First-principles data

Calculations on a shorted capacitor of polar (Pca21) Hf0.5Zr0.5O2 (001) between Mo(110) electrodes (8 cation planes thick, ordered alloy, bcc Mo strained to fit the film, abrupt single-domain model, polarization counted from cubic fluorite, with 1/2 H added for each outermost cation at its top interface, polarized toward the top interface) with PBEsol on r2SCAN+rVV10 geometries (remark: not checked against measurements; includes any change in the interface's reconstruction) yield an energy change from the stoichiometric interface (relative to H2 at 0 K, uncorrected) of -0.77 eV per H added.